DFT results

## GaAl7N8 [Cm], B on Al's site, an ordered alloy, on the 4b site with 4 N neighbours at a mean 1.89 Å
HSE results
highest thermodynamically stable charge state: 1 e

## In-Zn-O in the amorphous phase (In:Zn at. ratio 1:2), In atom (neighbours O at 2.07, 2.08, 2.10 and 2.13 Å; nearest metal Zn at 3.12 Å; 2.37 Å from the defect) at an O vacancy with one H 2.4 Å away (charge 0; as H on metal; the missing O was bonded to 2 In and 1 Zn; the metals nearest to the vacant site are In at 1.8 Å, Zn at 1.8 Å, In at 2.4 Å, In at 3.1 Å and Zn at 3.7 Å)
HSE06 on r2SCAN geometries results
remark: a learned potential made the glass; this form is never the stable one in HSE06
s-channel spin population in the atom's projector augmented-wave sphere: 0.002 electrons
p-orbital spin population in the atom's PAW sphere: 0.001 electrons
on-site d spin population (PAW sphere): 0.001 electrons

## SiH3N(CH3)2* dissociation into SiH2N(CH3)2* and H* on Si-terminated Mo3Si(110) with 14.8 preadsorbed F atoms per nm², 1.35 nm² cell
harmonic transition-state theory on rev-vdW-DF2 results
remark: this method missed its lab check on clean surfaces' barriers; the surface itself rearranges; the layer rearranges into a lower form than its reference; an adsorbed state may be short-lived; it may split as it lands; counts from the reactant's rearranged layer; the top may be too high, as its layer is in a higher form than the reactant's; may include a further rebuilding of the surface; the saddle is mainly another motion than the bond's breaking; may be too fast, as any rise to the separated fragments isn't counted
log10 of the forward rate constant in s⁻¹ at 200 °C: 3.3
log10 of the forward rate constant in s⁻¹ at 300 °C: 4.9
log10 of the forward rate constant in s⁻¹ at 400 °C: 6.0

## bare Co(0001), ordered monolayer of the carboxylic acid C12H25NO2 (R-COOH → RCOO* + ½ H2, R = 11-aminoundecyl)
r2SCAN+rVV10 on rev-vdW-DF2 geometries results
remark: this kind of calculation missed its lab check
most stable coverage by energy per molecule (among 3.81, 4.76 and 5.44): 4.76 molecules/nm²

## gas-phase ion-pair formation e⁻ + LaCp2H → LaCp2⁺ + H⁻ + e⁻
PBE0-D3(BJ)//ωB97X-D3(BJ) results
remark: not checked against measurements
0 K thermochemical limit for the reaction: 6.79 eV

## diamond-cubic Ge [Fd-3m], S on Ge's site next to interstitial O, in its lowest form at each charge
r²SCAN results
relaxation volume in charge state +2 with the Fermi level at the valence band maximum: 17.2 Å3
trace of the relaxation volume tensor for q = +2, E_F at the CBM: 32.1 Å3
lower bound over defect orientations of the formation energy change per unit tensile biaxial strain in the (001) plane, charge +2, Fermi level at VBM: -103 meV/%
max. slope of formation energy vs. (001) biaxial tensile strain across orientational variants of the defect, q = +2, E_F = VBM: -99 meV/%
strain sensitivity of the defect formation energy under [110] uniaxial tensile stress, signed minimum over orientations (q = +2, Fermi level at VBM): -89 meV/%
max ∂E_form/∂ε for [110] uniaxial stress, tension positive, maximum taken over orientations, charge state q = +2, ε_F = VBM: -9 meV/%

## Zn at the Σ19 (331)[1-10] symmetric tilt grain boundary in fcc Cu, substituting for Cu, 3.59 solute atoms per nm²
r²SCAN results
smallest distance between two Zn atoms: 2.53 angstrom
shortest Zn–Cu interatomic distance: 2.58 angstrom
Bader charge of the Zn solute: 0.21 e
change in grain boundary normal expansion with respect to the clean boundary: 0.06 angstrom

## reaction CH3C(O)O* + O* → CH2C(O)O* + OH* on the Ir(100) surface
rev-vdW-DF2 results
remark: not checked against measurements
ΔE_r (each adsorbed species calculated separately): -0.11 eV